trigonal Al<sub>7</sub>N<sub>8</sub>Y [P3m1] / DFT-r2SCAN / K<sub>0</sub> 190 GPa
tetragonal Co<sub>2</sub>Fe<sub>3</sub>NiSi<sub>2</sub> [P-4m2], double counting: fixed, bands: r2scan, kelvin: 600 / r2SCAN+DMFT at 600 K with a fixed double counting, paramagnetic, with an assumed rate for phonons / DMFT-calculated specific electrical resistance at 600 K 161 μΩ cm / thermopower at 600 K from DMFT -30 μV/K